SevenNet-0 (machine-learned potential) predicts that Hf₅CuSn₃ (space group P6₃/mcm, no. 193) (+1% biaxial strain in the (0001) plane) has a strain energy of 2.408 meV atom⁻¹ and a direction-averaged in-plane stress σ_ip (positive for tension) of 1.846 GPa. PET-OMAD-S (machine-learned potential) predicts that TiNbC₂ (space group R3̄m, no. 166) (+5.4% shear strain between [1-100] and [11-20]) has a strain energy of 14.96 meV atom⁻¹ and a stress in shear of 8.829 GPa. SevenNet-0+D3(BJ) (machine-learned potential) predicts that HfSn₃S₃Se₅ (space group Pm, no. 6) (-0.75% biaxial strain in the (001) plane) has a strain energy of 0.905 meV atom⁻¹ and a direction-averaged in-plane stress σ_ip (positive for tension) of -0.810 GPa. PET-OMat-S (machine-learned potential) predicts that Hf₃SnO₈ (space group Amm2, no. 38) (+0.75% uniaxial strain along [001]) has a strain energy of 0.442 meV atom⁻¹ and a σ_uniaxial (tensile > 0) of 1.605 GPa. PET-OMat-S (machine-learned potential) gives Ge₃Si₃N₈ (space group C2, no. 5) (+1.2% uniaxial strain along [100]) a strain energy of 1.644 meV atom⁻¹ and a σ_uniaxial (tensile > 0) of 4.110 GPa. rigid-ion Morse (force field) gives MgSiO₃ (space group C2/m, no. 12) (-1.5% biaxial strain in the (100) plane) a strain energy of 4.414 meV atom⁻¹ and a direction-averaged in-plane stress σ_ip (positive for tension) of -4.658 GPa. PBEsol gives Cr₃Fe₃GaBi (space group Pm, no. 6) (-4.5% uniaxial strain along [100], other dimensions held) (remark: doubtful) a strain energy of 21.22 meV atom⁻¹. MACE-MPA-0 (machine-learned potential) predicts that Ga₂CS (space group R3m, no. 160) (+2% uniaxial strain along [0001], other dimensions held) has a strain energy of 2.485 meV atom⁻¹ and a σ_uniaxial (tensile > 0) of 2.373 GPa. rigid-ion Morse (force field) gives Sn3SiO8 (space group R-3) (-3% biaxial strain in the (10-10) plane) a strain energy of 27.68 meV atom⁻¹ and a direction-averaged in-plane stress σ_ip (positive for tension) of -15.09 GPa. CHGNet 0.3.0 (machine-learned potential) gives Sc₃Al₂N₅ (space group I4/mmm, no. 139) (+3.38% shear strain between [110] and [001]) a strain energy of 2.390 meV atom⁻¹ and a stress in shear of 2.923 GPa. PBEsol predicts that InGaAsSb (space group Pmm2, no. 25) (-2.25% uniaxial strain along [010], other dimensions held) has a strain energy of 4.763 meV atom⁻¹ and a σ_uniaxial (tensile > 0) of -2.346 GPa. PBEsol gives SnGeO₄ (space group Cmmm, no. 65) (+3.6% shear strain between [001] and [010]) a strain energy of 3.357 meV atom⁻¹ and a stress in shear of 2.763 GPa.